Within r2SCAN+rVV10, I4/mmm Sr2TiO4(001) covered by Fm-3m HgF2(100) is found to have an ideal work of separation (W_sep) of 1.47 J/m2, a shortest nearest-neighbour distance across the interface of 2.21 Å and an interface dipole (ID) of 4.68 eV. Within DFT-r2SCAN, tetragonal Y2Hf2Cu2O (I4/mmm, No. 139) is found to have a magnetic moment per atom of 0.0 μB/atom. the interface between Rh(001) and KBr(110) (rock salt type) was studied in r2SCAN+rVV10 with HSE06 band edges, where its n-type barrier height equals 2.24 eV. Pm-3m TbHg(100) on Fm-3m BaO(100) was studied in r2SCAN+rVV10, where its shortest nearest-neighbour distance across the interface equals 2.14 Å and its interface dipole (ID) equals 2.53 eV. Within DFT-r2SCAN, the (100) surface of LuRu2Ga (Fm-3m) is found to have a work function Φ of 4.0 eV. Imma Zn2SnO4(100) [spinel (110)] with a R-3m KBiS2(10-14) overlayer was studied in r2SCAN+rVV10 with HSE06 band edges, where its valence-band offset (KBiS2 minus Zn2SnO4) equals 2.06 eV and its conduction-band offset (KBiS2 minus Zn2SnO4) equals 0.941 eV. monolayer Bi2Te3 supported on Cr(110) was studied in r2SCAN+rVV10 (remark: the sheet didn't stay whole), where its unrelaxed work of separation W_sep equals 3.39 J/m2, its equilibrium interlayer distance d_eq equals 2.17 Å, its work function Φ of the contact equals 4.90 eV and its VL shift on addition of the two-dimensional layer equals -0.480 eV. Fd-3m MgIn2S4(100) with a Fm-3m SrO(100) overlayer was studied in r2SCAN+rVV10 with HSE06 band edges, where its valence-band offset (SrO minus MgIn2S4) equals -0.268 eV and its conduction-band offset (SrO minus MgIn2S4) equals 1.78 eV. Within r2SCAN+rVV10 with HSE06 band edges, Fm-3m TbN(100) with a P4_2/nmc ZrO2(001) overlayer (remark: 4f levels left out) is found to have a valence-band offset (ZrO2 minus TbN) of -3.41 eV and a conduction-band offset (ZrO2 minus TbN) of 1.55 eV. Within r2SCAN+rVV10, I4_1/amd LuPO4(100) covered by Fm-3m BaF2(110) is found to have an ideal work of separation (W_sep) of 0.924 J/m2, a shortest nearest-neighbour distance across the interface of 2.12 Å and an interface dipole (ID) of -2.34 eV. Within r2SCAN with HSE06 band edges, the Tl–a-SiO2 interface (remark: a learned potential made the glass; doubtful) is found to have a p-type barrier height of 5.64 eV. Within r2SCAN+rVV10, Fm-3m ScS(100) on P-3m1 Ta2C(01-11), fit 2 is found to have an ideal work of separation (W_sep) of 1.64 J/m2, a shortest nearest-neighbour distance across the interface of 2.36 Å and a work function difference (ScS minus Ta2C) of -1.71 eV. Within r2SCAN+rVV10, hexagonal ZrTi2W2AlC4 (P6_3/mmc, No. 194) (partner: Cu(111)) is found to have a r2SCAN+rVV10 work of adhesion W_ad with Cu(111) of 4.37 J/m2. P2/c ZnWO4(010) with a P2/c MgWO4(010) overlayer was studied in r2SCAN+rVV10 with HSE06 band edges, where its valence-band offset (MgWO4 minus ZnWO4) equals 0.0274 eV and its conduction-band offset (MgWO4 minus ZnWO4) equals 0.493 eV. Within HSE06 with spin–orbit coupling, the junction between ZnMgSe (Zn fraction 0.75) and InAlP (In fraction 0.3125) on GaAs0.6875P0.3125(110) (remark: this method failed a lab check: barrier for electrons) is found to have a conduction-band offset (In0.3125Al0.6875P minus Zn0.75Mg0.25Se) of -0.0702 eV. Fm-3m NaCl(100) covered by Pnma La2TiO5(100) was studied in r2SCAN+rVV10, where its ideal work of separation (W_sep) equals 0.754 J/m2, its shortest nearest-neighbour distance across the interface equals 2.15 Å and its interface dipole (ID) equals 0.760 eV.